Computed values

ωB97M-V/SMD//B3LYP-D4 run on scission of the Si-N bond of SiF3-NHSi(OH)3 (a Si3N4 model cluster) by OH⁻ in aqueous solution, 3 additional explicit H₂O, etchant at 1 mol L⁻¹, associative reaction path (remark: this method missed its lab check; ωB97M-V's Si-N barriers are far below those from measured etch rates) finished: maximum Gibbs energy rise from the reactants or any minimum to a later transition state at 25 °C = 65.8 kJ mol⁻¹, log10(k_Eyring/s⁻¹) per bond at 25 °C with 1 mol/L etchant = 1.3
ωB97M-V/SMD//B3LYP-D4 run on Si-N bond breaking by H2O (HF-assisted, aqueous, Si3N4 cluster model Si(NH2)3-NHSiH3), 3 additional explicit H₂O, etchant at 1 mol L⁻¹, associative reaction path (remark: this method missed its lab check; ωB97M-V's Si-N barriers are far below those from measured etch rates) finished: maximum Gibbs energy rise from the reactants or any minimum to a later transition state at 25 °C = 30.1 kJ mol⁻¹, log10(k_Eyring/s⁻¹) per bond at 25 °C with 1 mol/L etchant = 7.5, decimal logarithm of the second-order Eyring rate coefficient per bond in dm³ mol⁻¹ s⁻¹ at 25 °C and infinite dilution = 8.2